At the r2SCAN+rVV10 level, amorphous Si56Al23Mg21 oxide (remark: a learned potential made the glass) shows a harmonic heat capacity (500 K) of 1.00 J/(g K) and a harmonic heat capacity (600 K) of 1.06 J/(g K).

At the r2SCAN+rVV10 level, 32.8B2O3·50.7SiO2·16.4Na2O glass (remark: a learned potential made the glass) shows a harmonic heat capacity (500 K) of 1.10 J/(g K) and a harmonic heat capacity (600 K) of 1.18 J/(g K).

At the r2SCAN+rVV10 level, amorphous Hf63Zr27Y10 oxide (remark: a learned potential made the glass) shows a harmonic heat capacity (500 K) of 0.372 J/(g K) and a harmonic heat capacity (600 K) of 0.384 J/(g K).

According to r2SCAN+rVV10, Sb40Se60 glass (remark: a learned potential made the glass) has a harmonic heat capacity (500 K) of 0.256 J/(g K) and a harmonic heat capacity (600 K) of 0.257 J/(g K).

At the r2SCAN level, glassy Ti39Zr32W29 (remark: a learned potential made the glass; some cells are partly ordered) shows a harmonic heat capacity (100 K) of 0.166 J/(g K), a harmonic heat capacity (150 K) of 0.203 J/(g K), a harmonic heat capacity (200 K) of 0.220 J/(g K), a harmonic heat capacity (250 K) of 0.229 J/(g K), a harmonic heat capacity (300 K) of 0.234 J/(g K) and a harmonic heat capacity (400 K) of 0.239 J/(g K).

According to r2SCAN+rVV10, 38.7PbO·7.5La2O3·53.8TeO2 glass (remark: a learned potential made the glass) has a harmonic heat capacity (100 K) of 0.166 J/(g K), a harmonic heat capacity (150 K) of 0.213 J/(g K), a harmonic heat capacity (200 K) of 0.246 J/(g K), a harmonic heat capacity (250 K) of 0.270 J/(g K), a harmonic heat capacity (300 K) of 0.288 J/(g K) and a harmonic heat capacity (400 K) of 0.310 J/(g K).

According to r2SCAN+rVV10, Ge20Si12As5Se63 glass (remark: a learned potential made the glass) has a harmonic heat capacity (500 K) of 0.339 J/(g K) and a harmonic heat capacity (600 K) of 0.342 J/(g K).

According to r2SCAN+rVV10, amorphous Al61La27Nb12 oxide (remark: a learned potential made the glass) has a harmonic heat capacity (500 K) of 0.620 J/(g K) and a harmonic heat capacity (600 K) of 0.646 J/(g K).

At the r2SCAN+rVV10 level, 68.4SiO2·19.1B2O3·12.5P2O5 glass (remark: a learned potential made the glass) shows a harmonic heat capacity (500 K) of 1.02 J/(g K) and a harmonic heat capacity (600 K) of 1.09 J/(g K).

At the r2SCAN+rVV10 level, amorphous Ge36As28Te26S10 (remark: a learned potential made the glass) shows a harmonic heat capacity (100 K) of 0.207 J/(g K), a harmonic heat capacity (150 K) of 0.247 J/(g K), a harmonic heat capacity (200 K) of 0.267 J/(g K), a harmonic heat capacity (250 K) of 0.277 J/(g K), a harmonic heat capacity (300 K) of 0.283 J/(g K) and a harmonic heat capacity (400 K) of 0.290 J/(g K).

According to r2SCAN+rVV10, Si45C23N11H21 glass (2.408 g/cc) (remark: a learned potential made the glass) has a harmonic heat capacity (500 K) of 1.09 J/(g K) and a harmonic heat capacity (600 K) of 1.16 J/(g K).

At the r2SCAN+rVV10 level, 37.4Al2O3·37.4TiO2·18.7ZrO2·6.5Bi2O3 glass (remark: a learned potential made the glass) shows a harmonic heat capacity (500 K) of 0.688 J/(g K) and a harmonic heat capacity (600 K) of 0.718 J/(g K).

According to r2SCAN, glassy W76Mo24 (remark: a learned potential made the glass; some cells are partly ordered) has a harmonic heat capacity (100 K) of 0.107 J/(g K), a harmonic heat capacity (150 K) of 0.129 J/(g K), a harmonic heat capacity (200 K) of 0.139 J/(g K), a harmonic heat capacity (250 K) of 0.144 J/(g K), a harmonic heat capacity (300 K) of 0.147 J/(g K) and a harmonic heat capacity (400 K) of 0.149 J/(g K).

At the r2SCAN+rVV10 level, amorphous Al75Sc25 oxide (remark: a learned potential made the glass) shows a harmonic heat capacity (500 K) of 0.951 J/(g K) and a harmonic heat capacity (600 K) of 0.997 J/(g K).

At the r2SCAN+rVV10 level, 88TiO2·12SiO2 glass (remark: a learned potential made the glass) shows a harmonic heat capacity (500 K) of 0.835 J/(g K) and a harmonic heat capacity (600 K) of 0.870 J/(g K).

According to r2SCAN+rVV10, Ge14Te46Se40 glass (remark: a learned potential made the glass) has a harmonic heat capacity (500 K) of 0.245 J/(g K) and a harmonic heat capacity (600 K) of 0.246 J/(g K).

At the r2SCAN+rVV10 level, amorphous In46Sn24Zn20Ga10 oxide (remark: a learned potential made the glass) shows a harmonic heat capacity (100 K) of 0.174 J/(g K), a harmonic heat capacity (150 K) of 0.253 J/(g K), a harmonic heat capacity (200 K) of 0.314 J/(g K), a harmonic heat capacity (250 K) of 0.358 J/(g K), a harmonic heat capacity (300 K) of 0.390 J/(g K) and a harmonic heat capacity (400 K) of 0.431 J/(g K).

At the r2SCAN level, glassy Co64Mo9B27 (remark: a learned potential made the glass) shows a harmonic heat capacity (100 K) of 0.207 J/(g K), a harmonic heat capacity (150 K) of 0.300 J/(g K), a harmonic heat capacity (200 K) of 0.360 J/(g K), a harmonic heat capacity (250 K) of 0.399 J/(g K), a harmonic heat capacity (300 K) of 0.425 J/(g K) and a harmonic heat capacity (400 K) of 0.456 J/(g K).

According to r2SCAN+rVV10, amorphous Ge24Sb15Se40Te21 (remark: a learned potential made the glass) has a harmonic heat capacity (500 K) of 0.261 J/(g K) and a harmonic heat capacity (600 K) of 0.262 J/(g K).

According to r2SCAN+rVV10, amorphous Sn40In28Al25Ga7 oxide (remark: a learned potential made the glass) has a harmonic heat capacity (100 K) of 0.165 J/(g K), a harmonic heat capacity (150 K) of 0.252 J/(g K), a harmonic heat capacity (200 K) of 0.323 J/(g K), a harmonic heat capacity (250 K) of 0.377 J/(g K), a harmonic heat capacity (300 K) of 0.418 J/(g K) and a harmonic heat capacity (400 K) of 0.471 J/(g K).

According to r2SCAN+rVV10, Ge5As11Se84 glass (remark: a learned potential made the glass) has a harmonic heat capacity (100 K) of 0.227 J/(g K), a harmonic heat capacity (150 K) of 0.267 J/(g K), a harmonic heat capacity (200 K) of 0.287 J/(g K), a harmonic heat capacity (250 K) of 0.297 J/(g K), a harmonic heat capacity (300 K) of 0.304 J/(g K) and a harmonic heat capacity (400 K) of 0.310 J/(g K).

According to r2SCAN+rVV10, In6Se67S27 glass (remark: a learned potential made the glass) has a harmonic heat capacity (500 K) of 0.355 J/(g K) and a harmonic heat capacity (600 K) of 0.358 J/(g K).

According to r2SCAN+rVV10, amorphous In12Te71S11Se6 (remark: a learned potential made the glass; the alloy has partly unmixed) has a harmonic heat capacity (500 K) of 0.219 J/(g K) and a harmonic heat capacity (600 K) of 0.220 J/(g K).

According to r2SCAN+rVV10, Si29C42H29 glass (2.034 g/cc) (remark: a learned potential made the glass) has a harmonic heat capacity (500 K) of 1.25 J/(g K) and a harmonic heat capacity (600 K) of 1.36 J/(g K).